Relaxed structures from a DFT study of N2 adsorbed on Ru(0001) precovered with 1.9 (MeCp) per nm²

They can include metastable forms and reference structures, such as a clean host or a free molecule. Learned potentials proposed many of the starting structures, and made any amorphous part.

A slab (C18H21N2Ru100), relaxed in rev-vdW-DF2 with the first 50 atoms held:
141
Lattice="13.5531 0 0 -6.7765 11.7373 0 0 0 22.5" pbc="T T F"
Ru 0 1.565 6
Ru 2.711 1.565 6
Ru 5.421 1.565 6
Ru 8.132 1.565 6
Ru 10.842 1.565 6
Ru -1.355 3.912 6
Ru 1.355 3.912 6
Ru 4.066 3.912 6
Ru 6.777 3.912 6
Ru 9.487 3.912 6
Ru -2.711 6.26 6
Ru 0 6.26 6
Ru 2.711 6.26 6
Ru 5.421 6.26 6
Ru 8.132 6.26 6
Ru -4.066 8.607 6
Ru -1.355 8.607 6
Ru 1.355 8.607 6
Ru 4.066 8.607 6
Ru 6.776 8.607 6
Ru -5.421 10.955 6
Ru -2.711 10.955 6
Ru 0 10.955 6
Ru 2.711 10.955 6
Ru 5.421 10.955 6
Ru 1.355 0.782 8.138
Ru 4.066 0.782 8.138
Ru 6.777 0.782 8.138
Ru 9.487 0.782 8.138
Ru 12.198 0.782 8.138
Ru 0 3.13 8.138
Ru 2.711 3.13 8.138
Ru 5.421 3.13 8.138
Ru 8.132 3.13 8.138
Ru 10.843 3.13 8.138
Ru -1.355 5.477 8.138
Ru 1.355 5.477 8.138
Ru 4.066 5.477 8.138
Ru 6.777 5.477 8.138
Ru 9.487 5.477 8.138
Ru -2.711 7.825 8.138
Ru 0 7.825 8.138
Ru 2.711 7.825 8.138
Ru 5.421 7.825 8.138
Ru 8.132 7.825 8.138
Ru -4.066 10.172 8.138
Ru -1.355 10.172 8.138
Ru 1.355 10.172 8.138
Ru 4.066 10.172 8.138
Ru 6.777 10.172 8.138
Ru -0.005 1.568 10.27
Ru 2.697 1.565 10.264
Ru 5.429 1.565 10.283
Ru 8.132 1.554 10.253
Ru 10.84 1.568 10.276
Ru -1.361 3.914 10.275
Ru 1.355 3.909 10.282
Ru 4.07 3.912 10.282
Ru 6.782 3.917 10.258
Ru 9.481 3.905 10.28
Ru 0.001 6.247 10.26
Ru -2.709 6.256 10.283
Ru 2.703 6.254 10.281
Ru 5.415 6.266 10.257
Ru 8.125 6.254 10.283
Ru -4.067 8.601 10.271
Ru -1.351 8.608 10.266
Ru 1.356 8.611 10.258
Ru 4.06 8.608 10.269
Ru 6.78 8.61 10.27
Ru -2.714 10.946 10.286
Ru -5.416 10.957 10.26
Ru -0.001 10.953 10.281
Ru 2.703 10.952 10.278
Ru 5.423 10.964 10.288
Ru 4.091 0.775 12.316
Ru 6.789 0.758 12.332
Ru 9.515 0.784 12.329
Ru 12.139 0.796 12.338
Ru 2.715 3.146 12.324
Ru 5.409 3.122 12.344
Ru 10.836 3.12 12.33
Ru -1.397 5.476 12.323
Ru 1.384 5.451 12.335
Ru 4.058 5.493 12.328
Ru 9.525 5.499 12.323
Ru -2.71 7.807 12.323
Ru 5.424 7.827 12.316
Ru 8.153 7.798 12.326
Ru -1.365 10.202 12.324
Ru 4.068 10.19 12.315
Ru 1.386 0.774 12.372
Ru 8.146 3.126 12.406
Ru 6.776 5.495 12.412
Ru -0.022 7.811 12.365
Ru 2.733 7.832 12.37
Ru -4.055 10.16 12.428
Ru 1.355 10.177 12.442
Ru 6.766 10.153 12.358
Ru -0.009 3.162 12.469
N 0.018 3.183 14.409
C 1.344 7.339 14.419
C -6.466 11.592 14.423
C 1.678 0.333 14.491
C 7 2.692 14.463
C 5.641 3.257 14.477
C 7.977 3.75 14.521
C 5.83 4.716 14.464
C 7.237 5.033 14.524
C 0.108 8.11 14.497
C 2.496 8.221 14.491
C 0.532 9.528 14.519
C 1.965 9.6 14.548
C -5.082 9.71 14.498
C 7.057 10.134 14.489
C -4.233 10.871 14.538
H 13.005 0.46 14.739
H 1.387 6.287 14.73
H 7.201 1.674 14.812
H 5.048 5.393 14.822
H -4.779 8.732 14.882
H -0.118 10.309 14.921
H 1.94 1.256 15.01
H 8.954 3.635 14.991
H 7.629 5.927 15.009
H 3.412 7.931 15.009
H 5.972 8.339 15.033
H 2.518 10.431 14.988
H -3.247 10.874 15.006
H 4.468 1.554 15.112
H 3.578 3.101 15.109
H -1.981 8.186 15.069
H -1.254 6.568 15.177
H 5.024 9.843 15.155
C 4.556 2.635 15.32
C -1.057 7.641 15.332
C 6.024 9.408 15.312
N 0.056 3.19 15.537
H 4.771 2.76 16.398
H -0.854 7.806 16.408
H 6.263 9.472 16.39

A slab (C18H21N2Ru100), relaxed in rev-vdW-DF2 with the first 50 atoms held:
141
Lattice="13.5531 0 0 -6.7765 11.7373 0 0 0 22.5" pbc="T T F"
Ru 0 1.565 6
Ru 2.711 1.565 6
Ru 5.421 1.565 6
Ru 8.132 1.565 6
Ru 10.842 1.565 6
Ru -1.355 3.912 6
Ru 1.355 3.912 6
Ru 4.066 3.912 6
Ru 6.777 3.912 6
Ru 9.487 3.912 6
Ru -2.711 6.26 6
Ru 0 6.26 6
Ru 2.711 6.26 6
Ru 5.421 6.26 6
Ru 8.132 6.26 6
Ru -4.066 8.607 6
Ru -1.355 8.607 6
Ru 1.355 8.607 6
Ru 4.066 8.607 6
Ru 6.776 8.607 6
Ru -5.421 10.955 6
Ru -2.711 10.955 6
Ru 0 10.955 6
Ru 2.711 10.955 6
Ru 5.421 10.955 6
Ru 1.355 0.782 8.138
Ru 4.066 0.782 8.138
Ru 6.777 0.782 8.138
Ru 9.487 0.782 8.138
Ru 12.198 0.782 8.138
Ru 0 3.13 8.138
Ru 2.711 3.13 8.138
Ru 5.421 3.13 8.138
Ru 8.132 3.13 8.138
Ru 10.843 3.13 8.138
Ru -1.355 5.477 8.138
Ru 1.355 5.477 8.138
Ru 4.066 5.477 8.138
Ru 6.777 5.477 8.138
Ru 9.487 5.477 8.138
Ru -2.711 7.825 8.138
Ru 0 7.825 8.138
Ru 2.711 7.825 8.138
Ru 5.421 7.825 8.138
Ru 8.132 7.825 8.138
Ru -4.066 10.172 8.138
Ru -1.355 10.172 8.138
Ru 1.355 10.172 8.138
Ru 4.066 10.172 8.138
Ru 6.777 10.172 8.138
Ru 6.777 3.911 10.241
Ru -0.007 1.559 10.283
Ru 2.714 1.564 10.274
Ru 5.421 1.564 10.286
Ru 8.131 1.562 10.279
Ru 10.842 1.56 10.286
Ru -1.351 3.918 10.267
Ru 1.351 3.918 10.26
Ru 4.068 3.917 10.272
Ru 9.49 3.917 10.275
Ru -2.701 6.261 10.263
Ru -0.003 6.25 10.268
Ru 2.711 6.263 10.288
Ru 5.411 6.258 10.27
Ru 8.129 6.266 10.274
Ru -4.066 8.619 10.275
Ru -1.364 8.602 10.268
Ru 1.361 8.611 10.277
Ru 4.059 8.608 10.263
Ru 6.765 8.62 10.29
Ru -5.423 10.954 10.259
Ru -2.709 10.96 10.262
Ru 0.004 10.951 10.286
Ru 2.705 10.956 10.263
Ru 5.412 10.964 10.266
Ru 6.78 0.744 12.336
Ru 4.106 0.756 12.335
Ru 9.462 0.804 12.33
Ru 12.166 0.821 12.339
Ru 0.009 3.149 12.323
Ru 8.151 3.096 12.322
Ru 10.855 3.092 12.322
Ru 2.684 3.16 12.313
Ru 1.347 5.473 12.325
Ru 6.758 5.479 12.343
Ru 9.489 5.464 12.348
Ru 0.037 7.839 12.315
Ru 2.676 7.817 12.322
Ru 5.423 7.832 12.318
Ru 8.106 7.823 12.313
Ru -1.329 10.174 12.326
Ru 1.323 10.176 12.331
Ru 1.358 0.826 12.352
Ru 5.416 3.103 12.388
Ru 4.044 5.483 12.449
Ru -2.677 7.821 12.365
Ru -4.067 10.175 12.402
Ru 6.797 10.167 12.387
Ru -1.342 5.467 12.456
Ru 4.029 10.17 12.459
C 6.287 3.833 14.433
C -3.793 6.785 14.407
N 3.964 10.246 14.396
C -6.586 11.531 14.427
C 1.352 0.681 14.486
C 4.91 3.399 14.497
C 4.074 4.619 14.548
C -2.242 5.034 14.544
C 6.335 5.3 14.454
C 9.872 5.34 14.47
C -2.462 7.377 14.481
C 7.394 10.148 14.502
C -4.675 10.156 14.508
C -4.255 11.538 14.452
C 4.935 5.765 14.554
C -1.494 6.259 14.593
H 8.849 7.32 14.698
H 3.51 0.133 14.79
H 12.759 0.135 14.763
H 7.121 3.206 14.764
H 5.172 7.91 14.757
H -1.868 4.091 14.95
H 4.612 2.461 14.968
H 3.078 4.637 14.994
H 9.128 4.706 14.954
H 7.11 5.816 15.031
H 0.35 7.321 15.035
H -2.27 8.317 15.005
H -4.092 9.406 15.042
H 6.816 9.396 15.041
H 0.432 2.545 15.078
H 2.208 2.559 15.136
H 0.449 5.556 15.243
C 4.615 7.07 15.218
H 3.544 7.316 15.163
C 1.32 1.936 15.318
C -0.211 6.429 15.362
N 3.953 10.294 15.523
H 4.918 7.039 16.283
H 1.289 1.686 16.396
H -0.439 6.551 16.439

A slab (C18H21N2Ru100), relaxed in rev-vdW-DF2 with the first 50 atoms held:
141
Lattice="13.5531 0 0 -6.7765 11.7373 0 0 0 22.5" pbc="T T F"
Ru 0 1.565 6
Ru 2.711 1.565 6
Ru 5.421 1.565 6
Ru 8.132 1.565 6
Ru 10.842 1.565 6
Ru -1.355 3.912 6
Ru 1.355 3.912 6
Ru 4.066 3.912 6
Ru 6.777 3.912 6
Ru 9.487 3.912 6
Ru -2.711 6.26 6
Ru 0 6.26 6
Ru 2.711 6.26 6
Ru 5.421 6.26 6
Ru 8.132 6.26 6
Ru -4.066 8.607 6
Ru -1.355 8.607 6
Ru 1.355 8.607 6
Ru 4.066 8.607 6
Ru 6.776 8.607 6
Ru -5.421 10.955 6
Ru -2.711 10.955 6
Ru 0 10.955 6
Ru 2.711 10.955 6
Ru 5.421 10.955 6
Ru 1.355 0.782 8.138
Ru 4.066 0.782 8.138
Ru 6.777 0.782 8.138
Ru 9.487 0.782 8.138
Ru 12.198 0.782 8.138
Ru 0 3.13 8.138
Ru 2.711 3.13 8.138
Ru 5.421 3.13 8.138
Ru 8.132 3.13 8.138
Ru 10.843 3.13 8.138
Ru -1.355 5.477 8.138
Ru 1.355 5.477 8.138
Ru 4.066 5.477 8.138
Ru 6.777 5.477 8.138
Ru 9.487 5.477 8.138
Ru -2.711 7.825 8.138
Ru 0 7.825 8.138
Ru 2.711 7.825 8.138
Ru 5.421 7.825 8.138
Ru 8.132 7.825 8.138
Ru -4.066 10.172 8.138
Ru -1.355 10.172 8.138
Ru 1.355 10.172 8.138
Ru 4.066 10.172 8.138
Ru 6.777 10.172 8.138
Ru -0.007 1.568 10.269
Ru 2.699 1.565 10.264
Ru 5.426 1.556 10.278
Ru 8.129 1.555 10.258
Ru 10.842 1.567 10.275
Ru -1.361 3.914 10.276
Ru 1.356 3.909 10.28
Ru 4.072 3.908 10.286
Ru 6.781 3.918 10.258
Ru 9.476 3.907 10.281
Ru 0 6.246 10.259
Ru -2.709 6.257 10.281
Ru 2.704 6.253 10.28
Ru 5.422 6.264 10.263
Ru 8.127 6.258 10.276
Ru -4.067 8.602 10.271
Ru -1.351 8.609 10.266
Ru 1.356 8.611 10.258
Ru 4.06 8.606 10.27
Ru 6.78 8.609 10.271
Ru -2.714 10.945 10.283
Ru -5.418 10.956 10.26
Ru -0.001 10.951 10.282
Ru 2.703 10.95 10.28
Ru 5.422 10.964 10.287
Ru 4.085 0.775 12.317
Ru 6.776 0.754 12.34
Ru 9.515 0.777 12.327
Ru 12.137 0.796 12.337
Ru 2.719 3.147 12.324
Ru 10.839 3.123 12.326
Ru 1.383 5.449 12.335
Ru -1.4 5.478 12.321
Ru 4.059 5.489 12.319
Ru 9.518 5.51 12.324
Ru -2.713 7.807 12.323
Ru 5.426 7.82 12.318
Ru 8.149 7.8 12.325
Ru -1.367 10.202 12.326
Ru 4.071 10.188 12.317
Ru 1.381 0.776 12.369
Ru 5.407 3.13 12.352
Ru 8.15 3.12 12.377
Ru 6.777 5.489 12.443
Ru -0.023 7.809 12.364
Ru 2.733 7.831 12.371
Ru -4.058 10.161 12.428
Ru 1.354 10.177 12.441
Ru 6.767 10.153 12.358
Ru -0.01 3.163 12.469
C 6.803 2.649 14.415
N -0.016 3.194 14.409
C 1.35 7.331 14.419
C -6.451 11.623 14.423
C 1.691 0.367 14.491
C 5.602 3.468 14.476
C 7.994 3.485 14.508
C 6.058 4.87 14.536
C 7.494 4.883 14.53
C 0.109 8.095 14.497
C 2.496 8.221 14.492
C 0.523 9.515 14.519
C 1.957 9.597 14.549
C -5.059 9.745 14.506
C 7.077 10.163 14.49
C -4.216 10.909 14.539
H 13.018 0.487 14.739
H 6.813 1.597 14.727
H 1.399 6.279 14.729
H -4.754 8.77 14.894
H -0.132 10.292 14.921
H 1.956 1.296 14.998
H 4.696 3.131 14.985
H 5.445 5.665 14.961
H 8.091 5.689 14.962
H 3.414 7.937 15.009
H 2.505 10.428 14.992
H -3.225 10.924 14.995
H 10.069 3.678 15.111
H -1.982 8.154 15.067
H 6.007 8.368 15.059
H 9.432 2.021 15.201
H -1.241 6.542 15.173
H 5.047 9.867 15.163
C -1.053 7.616 15.33
C 6.05 9.44 15.324
C 9.175 3.081 15.357
N -0.009 3.207 15.538
H 8.948 3.231 16.43
H -0.853 7.78 16.407
H 6.29 9.52 16.401

A slab (C18H21N2Ru100), relaxed in rev-vdW-DF2 with the first 50 atoms held:
141
Lattice="13.5531 0 0 -6.7765 11.7373 0 0 0 22.5" pbc="T T F"
Ru 0 1.565 6
Ru 2.711 1.565 6
Ru 5.421 1.565 6
Ru 8.132 1.565 6
Ru 10.842 1.565 6
Ru -1.355 3.912 6
Ru 1.355 3.912 6
Ru 4.066 3.912 6
Ru 6.777 3.912 6
Ru 9.487 3.912 6
Ru -2.711 6.26 6
Ru 0 6.26 6
Ru 2.711 6.26 6
Ru 5.421 6.26 6
Ru 8.132 6.26 6
Ru -4.066 8.607 6
Ru -1.355 8.607 6
Ru 1.355 8.607 6
Ru 4.066 8.607 6
Ru 6.776 8.607 6
Ru -5.421 10.955 6
Ru -2.711 10.955 6
Ru 0 10.955 6
Ru 2.711 10.955 6
Ru 5.421 10.955 6
Ru 1.355 0.782 8.138
Ru 4.066 0.782 8.138
Ru 6.777 0.782 8.138
Ru 9.487 0.782 8.138
Ru 12.198 0.782 8.138
Ru 0 3.13 8.138
Ru 2.711 3.13 8.138
Ru 5.421 3.13 8.138
Ru 8.132 3.13 8.138
Ru 10.843 3.13 8.138
Ru -1.355 5.477 8.138
Ru 1.355 5.477 8.138
Ru 4.066 5.477 8.138
Ru 6.777 5.477 8.138
Ru 9.487 5.477 8.138
Ru -2.711 7.825 8.138
Ru 0 7.825 8.138
Ru 2.711 7.825 8.138
Ru 5.421 7.825 8.138
Ru 8.132 7.825 8.138
Ru -4.066 10.172 8.138
Ru -1.355 10.172 8.138
Ru 1.355 10.172 8.138
Ru 4.066 10.172 8.138
Ru 6.777 10.172 8.138
Ru 2.713 1.566 10.241
Ru 0.003 1.572 10.268
Ru 5.426 1.564 10.271
Ru 8.136 1.564 10.265
Ru 10.839 1.571 10.262
Ru -1.356 3.911 10.28
Ru 1.343 3.912 10.269
Ru 4.057 3.916 10.278
Ru 6.785 3.913 10.265
Ru 9.483 3.91 10.279
Ru -2.72 6.265 10.277
Ru -0.002 6.264 10.263
Ru 2.701 6.267 10.287
Ru 5.425 6.274 10.272
Ru 8.127 6.256 10.272
Ru -4.055 8.612 10.266
Ru -1.355 8.604 10.278
Ru 1.348 8.616 10.26
Ru 4.062 8.608 10.26
Ru 6.777 8.614 10.269
Ru -5.42 10.949 10.278
Ru 2.71 10.948 10.274
Ru -2.716 10.951 10.279
Ru 0.002 10.955 10.29
Ru 5.429 10.957 10.28
Ru 4.085 0.748 12.317
Ru 6.788 0.749 12.324
Ru 9.504 0.794 12.321
Ru 12.174 0.812 12.316
Ru 10.829 3.125 12.325
Ru -1.378 5.497 12.326
Ru 1.336 5.504 12.322
Ru 4.034 5.472 12.31
Ru 9.532 5.471 12.317
Ru -2.673 7.83 12.332
Ru -0.02 7.814 12.33
Ru -4.037 10.164 12.324
Ru -1.361 10.175 12.34
Ru 1.312 10.175 12.334
Ru 6.79 10.189 12.325
Ru 1.353 0.758 12.39
Ru -0.032 3.145 12.45
Ru 2.68 3.13 12.354
Ru 5.411 3.123 12.358
Ru 6.807 5.458 12.357
Ru 2.698 7.824 12.426
Ru 5.397 7.816 12.365
Ru 8.17 7.841 12.444
Ru 4.061 10.202 12.366
Ru 8.139 3.113 12.453
C 2.194 1.54 14.442
C 5.628 4.312 14.414
N 8.217 7.961 14.378
C 5.109 9.281 14.418
C 0.831 1.064 14.493
C -0.04 2.26 14.537
C 7.224 2.602 14.535
C 5.777 2.876 14.482
C 2.201 3.006 14.464
C 6.946 4.94 14.464
C 3.416 7.656 14.531
C 4.883 7.845 14.474
C 2.797 8.956 14.504
C 3.843 9.997 14.504
C 0.785 3.436 14.56
C 7.942 3.847 14.58
H 4.715 4.837 14.716
H 6.053 9.739 14.738
H 3.043 0.936 14.775
H 7.624 1.67 14.941
H 5.047 2.209 14.941
H 0.933 5.59 14.868
H 1.793 9.152 14.887
H 0.557 0.124 14.975
H 9.555 0.068 15.042
H -1.038 2.242 14.979
H 2.962 3.54 15.044
H 9.755 4.959 15.022
H 7.103 5.856 15.036
H 2.955 6.793 15.012
H 5.563 7.191 15.021
H 11.324 0.186 15.185
H -0.667 4.908 15.214
H 9.898 3.199 15.251
C 0.412 4.703 15.279
C 3.689 11.249 15.327
C 9.215 4.056 15.357
N 8.209 8.037 15.505
H 0.694 4.621 16.347
H 8.977 4.188 16.43
H 3.617 11.001 16.403
